Calculated properties

Crystal, Space group, Case, Theory, Remark, Isotropic ¹¹⁵In hyperfine coupling a [MHz], Axial ¹¹⁵In hyperfine coupling b (A∥ = a + 2b) [MHz]
bixbyite In2O3, Ia-3, "C on O's site next to F on O's site, charge 0, spin 1/2, about C1 symmetry, nucleus: In with 4 O at 2.11 to 2.23 Å and 1 C at 2.17 Å, 2.17 Å from the atom with the most spin", PBEsol on HSE06 geometries, this charge is never the stable one; the isotropic part lacks core polarization, 19.0, 16.2
zinc-blende indium(III) phosphide, F-43m, "P–N complex (P_In–N_P), charge +1, spin 1/2, about C3v symmetry, nucleus: In with 1 N at 2.21 Å and 3 P at 2.56 to 2.58 Å, 2.21 Å from the atom with the most spin, mean of 3 alike", r2SCAN on HSE06 geometries, this charge is never the stable one; the isotropic part lacks core polarization; in a test radical the isotropic part was over 25% off the all-electron value, -148, -4.60